Computed values

compound & symmetry & system & functional & remark & result \\
\hline
cubic lanthanum monotelluride & No. 225 & same cell size and shape as InTe & DFT (LDA) & - & density of electronic states g(E) within roughly 0.2 eV on either side of the Fermi level 0.576 states/eV per atom; average Fermi velocity 7.452 10⁵ m/s \\
tetragonal ditantalum silicide & No. 140 & - & WC & - & density of electronic states g(E) within roughly 0.2 eV on either side of the Fermi level 0.552 states/eV per atom \\
rock-salt scandium monosulphide & No. 225 & under uniaxial strain of +1.5% in the [110] direction & DFT-PBE & - & density of electronic states g(E) within roughly 0.2 eV on either side of the Fermi level 0.545 states/eV per atom; average Fermi velocity 7.025 10⁵ m/s; isotropically averaged Drude plasma energy 6.439 eV; mean ρ$_0$ × λ over crystal directions 8.844 10⁻¹⁶ Ω m²; strain energy per atom 1.381 meV atom⁻¹; uniaxial stress (+ tensile, − compressive) 1.664 GPa \\
monoclinic TaWMo$_2$ & No. 10 & - & optB88-vdW & - & density of electronic states g(E) within roughly 0.2 eV on either side of the Fermi level 0.425 states/eV per atom; average Fermi velocity 7.371 10⁵ m/s \\
rhombohedral MoVC$_2$ & No. 166 & - & DFT-PBEsol & - & density of electronic states g(E) within roughly 0.2 eV on either side of the Fermi level 0.555 states/eV per atom; average Fermi velocity 5.160 10⁵ m/s; G$_{Hill}$ 201.8 GPa; E$_{Hill}$ 506.2 GPa; elastic tensor component C$_{11}$ 601.1 GPa; elastic tensor component C$_{12}$ 196.4 GPa \\
ZrWN & P3m1 & on the lattice of ZrWC & WC & - & density of electronic states g(E) within roughly 0.2 eV on either side of the Fermi level 0.392 states/eV per atom; average Fermi velocity 5.754 10⁵ m/s \\
SnGe & F-43m & -1.5% biaxial strain in the (001) plane & DFT (LDA) & - & density of electronic states g(E) within roughly 0.2 eV on either side of the Fermi level 0.055 states/eV per atom \\
TiO & P-6m2 & - & DFT-PBE & doubtful & density of electronic states g(E) within roughly 0.2 eV on either side of the Fermi level 0.033 states/eV per atom \\